Task: estimate the r2SCAN meta-GGA result for Zn interstitial migration in zirconium boride (space group P6/mmm, no. 191) (remark: not checked against measurements; may not be converged with the cell's size).
Answer: solution energy at the highest saddle point, relative to bulk Zn 10.94 eV